InPS4 [I-4] | G0W0@r²SCAN | calculated difference between the direct and fundamental G0W0 band gaps without excitonic effects 0.18 eV
ordered ScTa0.5Nb0.5Si2O8 [P-4m2] | DFT-r2SCAN | E_f -3.18 eV per atom
RbSc7Ta2B16O2 [R-3m] | r²SCAN+rVV10 | crystal density 5.56 g/cm3 | cohesive energy Ec 6.69 eV per atom | DOS(EF) 0.153 per eV per atom
BeReON2H [Pm] | DFT-HSE06 | calculated Eg^dir 2.83 eV